compound & symmetry & theory & volume [Å3/atom] \\
\hline
Fr₂H₈Mg₃ & C2/m & r²SCAN & 17 \\